Simulation summary

trigonal Nb<sub>3</sub>TeBr<sub>7</sub> (space group P3m1), with the lattice vectors of Nb<sub>3</sub>TeI<sub>7</sub> by rev-vdW-DF2 (remark: doubtful) → directionally averaged hole effective mass (harmonic mean) 3.475 m_0